DFT results

## CoZrMg(001) surface in Cmcm, no. 63, d_slab = 11.9 Å
MACE-MPA-0 (machine-learned potential) results
γ_surf: 1.4 J/m2

## Cd2HgS2Se in Imm2, (010) surface, 8.4 Å film
rev-vdW-DF2 results
remark: doubtful: it includes the strain energy of another functional's geometry
γ_surf: 0.4 J/m2

## Zr2Al3 in Fdd2, (100) surface, 11.9 Å film
LDA results
remark: doubtful: it includes the strain energy of another functional's geometry
γ_surf: 2.0 J/m2

## Y2CaTe3(11-20) surface in P-3m1, no. 164, d_slab = 6.5 Å
HSE results
remark: doubtful: it includes the strain energy of another functional's geometry
γ_surf: 0.7 J/m2

## AgPd2Sb(110) surface in Fm-3m, no. 225, d_slab = 4.6 Å
LDA results
remark: doubtful: it includes the strain energy of another functional's geometry
γ_surf: 1.1 J/m2

## FeTa5(110) surface in P4/mmm, no. 123, d_slab = 6.7 Å
SevenNet-l3i5 (machine-learned potential) results
γ_surf: 1.9 J/m2

## Bi2IrSc4(101) surface in I4/mcm, no. 140, d_slab = 12.3 Å
LDA results
remark: doubtful: it includes the strain energy of another functional's geometry
γ_surf: 1.3 J/m2

## CoMo5Nb6(001) surface in Immm, no. 71, d_slab = 20.2 Å
PET-OMat-S (machine-learned potential) results
γ_surf: 2.6 J/m2

## Ca2Pd6Sn in P-3m1, (0001) surface, 6.0 Å film
GGA-PBEsol results
γ_surf: 1.1 J/m2

## CoPd in R-3m, (0001) surface, 8.4 Å film
HSE12s results
remark: doubtful: it includes the strain energy of another functional's geometry
γ_surf: 0.7 J/m2

## Cu2LaF6(010) surface in C2/m, no. 12, d_slab = 8.1 Å
SevenNet-l3i5 (machine-learned potential) results
γ_surf: 0.3 J/m2

## NiRh4(001) surface in Immm, no. 71, d_slab = 6.6 Å
GGA-PBEsol results
γ_surf: 2.8 J/m2

## SnPd2Se3(0001) surface in P-3m1, no. 164, d_slab = 5.0 Å
r²SCAN results
γ_surf: 0.4 J/m2

## BiSO(100) surface in I4/mmm, no. 139, d_slab = 7.8 Å
r²SCAN results
γ_surf: 0.5 J/m2

## CsCl-type CuBe(110) surface, d_slab = 9.4 Å
r2SCAN+D4 results
remark: doubtful: it includes the strain energy of another functional's geometry
γ_surf: 2.2 J/m2

## In2GeSTe2(110) surface in I4mm, no. 107, d_slab = 8.9 Å
r²SCAN results
remark: doubtful: the cell's symmetry or starting geometry may have kept it from a lower structure
γ_surf: 0.2 J/m2

## Ti2Zr2HfN5(010) surface in Immm, no. 71, d_slab = 8.9 Å
r²SCAN results
γ_surf: 1.6 J/m2

## Y3Ge2(101) surface in P4/mbm, no. 127, d_slab = 7.3 Å
r²SCAN results
γ_surf: 1.4 J/m2

## BaSF(100) surface in C2/m, no. 12, d_slab = 11.7 Å
GGA-PBEsol results
γ_surf: 0.7 J/m2

## hexagonal BiK3(0001) surface in P6_3/mmc, no. 194, d_slab = 16.3 Å
r2SCAN+SOC results
remark: doubtful: it includes the strain energy of another functional's geometry
γ_surf: 0.2 J/m2

## Co3FeY2(10-10) surface in P6_3/mmc, no. 194, d_slab = 4.4 Å
r²SCAN results
remark: doubtful: it includes the strain energy of another functional's geometry
γ_surf: 1.2 J/m2

## Sr2SiO4(010) surface in Fddd, no. 70, d_slab = 5.1 Å
HISS results
remark: doubtful: it includes the strain energy of another functional's geometry
γ_surf: 0.7 J/m2

## ZnMoF6 in R-3, (11-20) surface, 13.0 Å film
HSE12s results
remark: doubtful: it includes the strain energy of another functional's geometry
γ_surf: 0.6 J/m2

## Cu2Y2Mg(100) surface in P4/mbm, no. 127, d_slab = 7.6 Å
SCAN+rVV10 results
remark: doubtful: it includes the strain energy of another functional's geometry
γ_surf: 1.4 J/m2

## Ga6VTi5(001) surface in Immm, no. 71, d_slab = 17.5 Å
GGA-PBEsol results
γ_surf: 1.6 J/m2

## CaSb(10-10) surface in P6_3/mmc, no. 194, d_slab = 12.3 Å
HSEsol+SOC results
remark: doubtful: the cells may differ in a second way, such as a distortion that only some of them made, so their differences needn't come from the stated change
γ_surf: 0.5 J/m2

## SnMn3(10-10) surface in P6_3/mmc, no. 194, d_slab = 9.3 Å
PET-OMat-S (machine-learned potential) results
γ_surf: 1.2 J/m2

## V2Co2Au in P4/mbm, (100) surface, 10.2 Å film
HSE results
remark: doubtful: it includes the strain energy of another functional's geometry
γ_surf: 2.6 J/m2

## Al4PdSi(110) surface in I4_1/amd, no. 141, d_slab = 8.4 Å
GGA-PBEsol results
γ_surf: 1.2 J/m2

## CsRbHOCl in Cm, (010) surface, 8.6 Å film
HSE results
γ_surf: 0.2 J/m2

## Ru2CaO6(11-20) surface in P-31m, no. 162, d_slab = 5.2 Å
HSE results
remark: doubtful: it includes the strain energy of another functional's geometry
γ_surf: 0.3 J/m2

## La3Al2Sn2 in Immm, (100) surface, 6.6 Å film
HSEsol results
remark: doubtful: it includes the strain energy of another functional's geometry
γ_surf: 1.2 J/m2